Calculated properties

The reaction O-AlMe(OiPr)* + NH2 → O-AlMe(OCMe2)* + NH3 (hydrogen abstraction by a radical; following O-H* + AlMe2(OiPr) → O-AlMe(OiPr)* + CH4; the grafted Al is bonded to one O and one OH of the surface) on SiO<sub>2</sub>(101) (α-cristobalite, 4.9 single silanols/nm²) (1.63 nm² surface cell) was studied in HSE06-D3(BJ)//r2SCAN+rVV10, where its calculated gap of the thin slab with its surface states (before the step) equals 6.22 eV, its highest occupied level of the slab (before the step, relative to vacuum) equals -7.50 eV and its lowest unoccupied level of the slab (before the step, relative to vacuum) equals -1.28 eV.
The etch step (*Ge)Ge(OH)3 + H2O(g) + NH3(g) → *GeH + Ge(OH)4(g) + NH3(g) (H2O breaking the last Ge-Ge back bond, with NH3 as the proton's relay; once the site has reacted with 2 H2O) on Ge(111) with a single hydrogen atom chemisorbed on each first-layer germanium atom (1.25 nm² supercell) was studied in HSE06-D3(BJ)//r2SCAN+rVV10 (remark: its k-points omit Γ, so the gap may be too wide), where its calculated gap of the thin slab with its surface states (before the step) equals 1.86 eV, its highest occupied level of the slab (before the step, relative to vacuum) equals -4.91 eV and its lowest unoccupied level of the slab (before the step, relative to vacuum) equals -3.05 eV.
Within HSE06-D3(BJ)//r2SCAN+rVV10, the etch step (*Si)(*SiH)2SiH + Br(g) → (*Si)(*SiH)2Si• + HBr(g) (Br• taking H) on Si(110) with a single hydrogen atom chemisorbed on each first-layer silicon atom (1.25 nm² supercell) (remark: its k-points omit Γ, so the gap may be too wide) is found to have a calculated gap of the thin slab with its surface states (before the step) of 2.51 eV, a highest occupied level of the slab (before the step, relative to vacuum) of -5.54 eV, a lowest unoccupied level of the slab (before the step, relative to vacuum) of -3.03 eV, a calculated gap of the thin slab with its surface states (after the step, with any gaseous product gone) of 1.57 eV, a highest occupied level of the slab (after the step, with any gaseous product gone, relative to vacuum) of -5.28 eV and a lowest unoccupied level of the slab (after the step, with any gaseous product gone, relative to vacuum) of -3.71 eV.
Within r2SCAN+rVV10, the etch step (*NH)2(*O)Si(OH) + HCl(g) → (*NH)2SiCl(OH) + *OH (HCl breaking the Si-O back bond) on amorphous Si2N2O with 1.7 NH2, 3.4 OH and 3.4 NH per nm² (at the Si that starts bonded to O at 1.62, O at 1.66, N at 1.70 and N at 1.73 Å, whose 1.66 Å bond breaks, 1.18 nm² cell) (remark: one patch of a glass that a learned potential made; one site of one small amorphous model; the surface is metastable, as it has a lower form) is found to have a calculated gap of the thin slab with its surface states (before the step) of 4.44 eV.
The etch step (*N)2(*NH)Si(OCH3) + HCl(g) → (*N)2SiCl(OCH3)···*NH2 (HCl adding across the Si-N back bond (to *NH)) on (0001) surface of β-Si<sub>3</sub>N<sub>4</sub> terminated by NH<sub>2</sub> (6.0 nm⁻²) and NH (6.0 nm⁻²) (1.50 nm² supercell) was studied in HSE06-D3(BJ)//r2SCAN+rVV10, where its calculated gap of the thin slab with its surface states (before the step) equals 4.23 eV, its highest occupied level of the slab (before the step, relative to vacuum) equals -4.88 eV and its lowest unoccupied level of the slab (before the step, relative to vacuum) equals -0.65 eV.
The etch step SOCl2(g) → Cl (on 1 Si) + SOCl (on 1 Ge) (SOCl2 breaking its S-Cl bond) on bare Si<sub>0.5</sub>Ge<sub>0.5</sub>(100) in the p(2×2) buckled-dimer reconstruction (1.22 nm² supercell) was studied in HSE06-D3(BJ)//r2SCAN+rVV10 (remark: its k-points omit Γ, so the gap may be too wide; one random arrangement of the alloy), where its calculated gap of the thin slab with its surface states (before the step) equals 0.92 eV, its highest occupied level of the slab (before the step, relative to vacuum) equals -5.43 eV, its lowest unoccupied level of the slab (before the step, relative to vacuum) equals -4.51 eV and its calculated gap of the thin slab with its surface states (with the products adsorbed) equals 0.96 eV.